Simulation summary

When Ba2SrSb2 [P2_1/c, No. 14] is calculated with r2SCAN+rVV10 shifted to the HSE06 gap, the refractive index at 589 nm (nearly perpendicular to the bc plane) is 3.51, the refractive index at 589 nm (along b) is 3.55 and the refractive index at 589 nm (at 9° from c) is 3.86.

We ran r2SCAN+rVV10 shifted to the HSE06 gap on Mg2BrCl3 [R-3m] and found that its onset of direct absorption at 1 per μm is 6.61 eV, its calculated onset above band gap is 0.10 eV, its onset of direct absorption at 10 per μm is 7.42 eV, its direct absorption at 589 nm is 0.00 per μm and its efficiency of an ideal solar cell 0.5 μm thick by direct absorption is 0.0 %.